Calculated properties

Formula	Space group	System	Theory	Remark	Result
monoclinic ZrO2	P21/c	Fe on Zr's site, charge -2, spin 2, about C1 symmetry, nucleus: O with 3 Zr at 2.10 to 2.18 Å, 2.47 Å from the atom with the most spin	PBEsol on HSE06 geometries	-	isotropic ¹⁷O hyperfine coupling a -5.49 MHz; axial ¹⁷O hyperfine coupling b (A∥ = a + 2b) -1.62 MHz; quadrupole coupling eQVzz/h of ¹⁷O 0.94 MHz; net spin on the atom (in its Voronoi cell) 0.034 electrons
subsurface interstitial H under the Pd(111) surface	-	the most weakly bound atom of an adsorbed layer of 10.1 H atoms/nm² (6 per cell), with the others left on the surface, most stable site up to 2.15 Å deep	BEEF-vdW on rescaled rev-vdW-DF2 geometries	the same calculation in rev-vdW-DF2 missed its lab check on pure metals	energy relative to H on the surface 0.31 eV
amorphous In-Ga-Zn oxide (In:Ga:Zn = 3:2:1)	-	O atom (bonded to 2 In, 1 Ga and 1 Zn; to 2 In and 1 Ga without the defect; 3.84 Å from the defect) at an O vacancy (charge 0; the missing O was bonded to 1 In, 1 Ga and 2 Zn; nearest metals Ga at 1.7 Å, Zn at 2.0 Å, In at 2.4 Å, Zn at 2.5 Å and Ga at 3.2 Å)	HSE06 on r²SCAN geometries	such values missed their lab check; a learned potential made the glass	quadrupole coupling C_Q of ¹⁷O -1.99 MHz
amorphous Ga-Zn mixed oxide with a molar Ga-to-Zn ratio of 1:1	-	Ga atom (neighbours O at 1.86, 1.90 and 1.91 Å; H at 1.56 Å; nearest metal Ga at 2.93 Å; 1.56 Å from the defect) at an O vacancy holding one H (charge -1; as H on metal; the missing O was bonded to 1 Ga and 3 Zn; nearest metals Ga at 1.8 Å, Zn at 2.6 Å, Zn at 2.6 Å, Zn at 2.7 Å and Ga at 2.8 Å)	LAK on r²SCAN geometries	such values missed their lab check; a learned potential made the glass; metals trap two of the electrons; includes a lasting rearrangement of the glass; the sign means little, as η is near 1	quadrupole coupling C_Q of ⁷¹Ga 18.1 MHz; field-gradient asymmetry η 0.96